Computed values

When aqueous-phase [Cu(C2O4)(H2O)]− (distorted T-shaped, singlet, ligand bound by 2 carboxyl O; ligand, in any protonation state: oxalate) is calculated with ωB97M-V/SMD//B3LYP-D4 with no outer waters, the WBI_min(Cu–O_carboxyl) is 0.08, the largest Wiberg index of the Cu–O bonds to carboxyl donor atoms is 0.18 and the Cu–O(water) Wiberg bond order is 0.17. We ran PBEsol on tetragonal Al2CaGa2 (space group I4/mmm) (r2SCAN structure) and found that its resistivity–mean free path product for transport along a, constant-λ approximation is 13.8 ×10⁻¹⁶ Ω m², its c-axis ρ₀λ figure of merit in the constant-mean-free-path approximation is 32.3 ×10⁻¹⁶ Ω m² and its constant-mean-free-path ρλ (harmonic mean over the three principal axes) is 17.1 ×10⁻¹⁶ Ω m². When Hf/h-BN (one Hf atom, pristine unsupported monolayer) (where it lands, in a periodic sheet of 72 atoms) is calculated with HSE06+rVV10 on r2SCAN+rVV10 geometries, the highest occupied level relative to vacuum on the atom side is -4.00 eV and the lowest unoccupied level relative to vacuum on the atom side is -2.07 eV. When the reaction Si-H* + Hf(NEtMe)4 → Si-Hf(NEtMe)3* + HNEtMe (ligand exchange on a hydrogen-ended surface) on 2×1-reconstructed Si(100) with each dimer atom terminated by one H (1.18 nm² cell) is calculated with rev-vdW-DF2//r2SCAN+rVV10 (remark: not checked against measurements; a lower path may exist; crowded by its periodic images), the barrier height referenced to the adsorbed state is 0.56 eV, the transition-state energy relative to the separated reactants is -0.23 eV and the reverse activation energy from the adsorbed products is 0.07 eV. We ran r2SCAN on cubic Laves phase Ni2Zr (r2SCAN structure) (remark: the lattice has imaginary phonons at 295 K in one or more functionals) and found that its ballistic-limit conductance per cross-sectional area, current crossing the (001) plane is 0.670 ×10¹⁵ S/m², its ballistic-limit conductance per cross-sectional area, current crossing the (110) plane is 0.704 ×10¹⁵ S/m² and its ballistic-limit conductance per cross-sectional area, current crossing the (111) plane is 0.716 ×10¹⁵ S/m². We ran r2SCAN+rVV10 on the reaction Si-C + H2O → Si-OH + H-C of one molecule with one Si-C bond in amorphous SiOCN with 11% H (modelled as Si40O40N18C10H14) (at one 1.86 Å bond picked as typical, with the attacked Si bonded to 2 O, 1 N and 1 C, and the leaving C to 2 H and 2 Si at angles of 109°, 110° and 112° to the bond) (remark: the glass is a bond-switching model) and found that its zero-point contribution to the precursor-state energy (referenced to the gas-phase molecule and pristine glass) is 0.09 eV, its ZPE correction to the barrier measured from the separated reactants (free gas and empty glass) is -0.03 eV and its ZPVE contribution to the reaction energy ΔEr (w.r.t. the gas-phase reactant and guest-free glass) is 0.15 eV. When In in place of one Ru atom 0.2 Å below the Ru/Si-terminated CsCl-type RuSi(110) surface (In relaxes off the site) is calculated with BEEF-vdW on rescaled rev-vdW-DF2 geometries (remark: the same calculation in rev-vdW-DF2 missed its lab check on pure metals), the E_form(In_Ru) with respect to InH3(g) − 3/2 H2(g) and solid Ru is -0.80 eV and the segregation energy E_seg with respect to the same type of site at a depth of 4.2 Å (negative if this site is favoured) is -3.30 eV. When Fe_i in alpha-quartz silicon(IV) oxide (charge +1, spin 3/2, about C2 symmetry, nucleus: O with 2 Si at 1.61 to 1.63 Å, 2.95 Å from the atom with the most spin, mean of 2 alike) is calculated with r2SCAN on HSE06 geometries (remark: in a test radical the isotropic part was over 25% off the all-electron value), the ¹⁷O Fermi contact term is 1.40 MHz and the ¹⁷O dipolar hyperfine coupling T (A∥ = a_iso + 2T) is -0.44 MHz. When the reaction CHC* → CH* + C* on Si-terminated tetragonal WSi2(112) is calculated with harmonic transition-state theory on rev-vdW-DF2 (remark: this method missed its lab check on barriers; the surface itself rearranges; a much lower path may exist), the log10(k_rev/s⁻¹) at 300 °C, per site at unit coverages is -0.2. When an O atom (bonded to 3 In and 1 Zn; 2.76 Å from the defect) at interstitial H (charge +1; as a hydroxyl; nearest metals Zn at 2.4 Å, In at 2.7 Å, In at 2.9 Å, In at 2.9 Å and In at 2.9 Å) in non-crystalline In–Ga–Zn oxide with [In]:[Ga]:[Zn] = 5:1:3 is calculated with r2SCAN (remark: such values missed their lab check; a learned potential made the glass; includes a lasting rearrangement of the glass), the nuclear quadrupole coupling constant C_Q of ¹⁷O is 3.21 MHz and the asymmetry ηQ of the quadrupole coupling tensor is 0.66. We ran HSE06 on r2SCAN geometries on an O atom (bonded to 1 Ga and 2 Zn; to 1 In, 1 Ga and 2 Zn without the defect; 2.83 Å from the defect) at an O vacancy holding one H (charge -1; as H on metal; the missing O was bonded to 1 In and 2 Zn; nearest metals Zn at 1.9 Å, Zn at 1.9 Å, In at 2.5 Å, Zn at 3.0 Å and Ga at 3.1 Å) in amorphous In-Ga-Zn oxide (In:Ga:Zn = 1:1:4) (remark: such values missed their lab check; a learned potential made the glass; metals trap two of the electrons, and in HSE06 such forms are almost never as stable as charge +1; includes a lasting rearrangement of the glass) and found that its nuclear quadrupole coupling constant C_Q of ¹⁷O is 4.27 MHz. When the gas-phase dissociative electron attachment e⁻ + 1,2,4,5-C6H2F4 → C6HF4⁻ (SMILES Fc1[c]c(F)c(F)cc1F) + H (parent molecule: 1,2,4,5-tetrafluorobenzene) is calculated with ωB97M-V//ωB97X-D3(BJ) (remark: not checked against measurements), the thermodynamic threshold energy at 0 K is 2.06 eV. When a freestanding ZrO2 membrane with (011) faces and 8 cation layers, derived from the polar oIII polymorph (Pca2_1) (polar axis c, with 1 HCl taken up on each face per 38 Å² cell) is calculated with r2SCAN+rVV10 (remark: not checked against measurements; includes the effect of the field from its faces' net charge; it may have no barrier to the lower form; only metastable), the surface excess energy per unit area relative to the parent crystal and gaseous HCl at 0 K, averaged over both sides is 0.916 J m-2, the E_form from bulk monoclinic P21/c and free molecular HCl at 0 K is 305.0 meV per cation and the energy relative to the most stable structure found for this film is 42 meV per cation. When the tetragonal (P42/nmc) phase of HfO2 doped with Mn on 3.12% of cation sites, with 1.56% of the O sites vacant for charge compensation (stress-free, one quasi-random Hf31MnO63 cell) is calculated with r2SCAN+rVV10 (remark: the cell is held, and may deform if free), the effective phonon frequency of the polar modes is 141 cm-1. When interstitial H in amorphous In-Ga-Zn oxide (In:Ga:Zn = 2:1:3) (162-atom sample no. 6, Fermi level at the conduction band minimum, against ½H2) is calculated with DD-PBE0 (remark: a learned potential made the glass; the activation energy is too high, to judge by measurements), the formation plus migration energy for long-range diffusion, from the lowest-energy site, charge state +1 is 0.44 eV. We ran LAK on r2SCAN geometries on InGaZnO4:Ti (R3m) at a doping concentration of 7.7×10²⁰ cm⁻³ (6.25% of Ga replaced) (crystal with Ga and Zn in separate layers, periodic array of neutral dopants, at the undoped r2SCAN lattice, no spin-orbit coupling) (remark: not checked against measurements) and found that its doping-induced valence band edge shift (aligned at the host cores) is -0.035 eV, its retained spectral weight at the valence band maximum (VBM) is 96 %, its fraction of the valence band edge state on titanium is 0.2 %, its energy shift of the bottom of the conduction band on doping, with the cores of the host atoms lined up is 0.043 eV, its Bloch spectral weight of the CB edge is 99 % and its Ti share of the CB edge is 0.4 %.